DFT results

Ba₂Sr₄Bi₃O₂ (space group I4/mmm); HSEsol; N(E) within ~0.4 eV of EF: 0.482 states/eV per atom
WRh (space group P1̄); r²SCAN+rVV10; N(E) within ~0.4 eV of EF: 0.718 states/eV per atom
CaIr₂SiGe (space group P4/nmm), Ir(Ge)× center, 30-atom supercell; HSE06 hybrid DFT; N(E) within ~0.4 eV of EF: 0.308 states/eV per atom
Nb₄WCr₃N₄ (space group Amm2), v(Nb)× center (site 2 of 3), 24-atom supercell; r2SCAN meta-GGA; N(E) within ~0.4 eV of EF: 0.400 states/eV per atom
Hf₃TiSe₅Te₃ (space group P3m1), Sb(Se) center (site 5 of 5), doped with 20% antimony; DFT-LDA; N(E) within ~0.4 eV of EF: 0.344 states/eV per atom
Ti₂NbSn (space group P4/mmm), v(Sn)× center, 32-atom supercell; DFT (PBEsol); N(E) within ~0.4 eV of EF: 0.976 states/eV per atom
ScIrO4 (space group P21/c); optB86b-vdW; N(E) within ~0.4 eV of EF: 0.590 states/eV per atom
Ba₄Ni (space group Fdd2), Hᵢ× center, 30-atom supercell; DFT (PBEsol); N(E) within ~0.4 eV of EF: 0.932 states/eV per atom